| crystal | symmetry | case | theory | result |
|---|---|---|---|---|
| Y2MnFeO6 | P21/c | start: r²SCAN+U | spin-polarised G0W0@r2SCAN+U | energy separation from the CBM up to the lowest empty d state in one-shot GW on r2SCAN+U 0.00 eV |
| Pt2Te3 | R-3m | - | r2SCAN+rVV10, from the Fermi surface | ⟨ωp⟩ 3.59 eV |
| Zr4TlC3 | R-3m | (01-18) slab | DFT (r2SCAN) | E_vac − EF 3.60 eV |
| SrZn2N2 | P-3m1 | - | hybrid DFT (HSE06) | E_form -0.29 eV per atom |